DFT results

When Zn on a lattice site (ZnGe) (site 1 of 2) in germanium-III (substituted fraction x = 1/48) is calculated with r2SCAN, the a-axis lattice constant is 5.962 Å, the unit cell dimension c is 7.092 Å, the avg. dopant–NN distance (4 neighbors) is 2.499 Å and the per-atom volume change ΔV/V$_0$ is 0.137 %.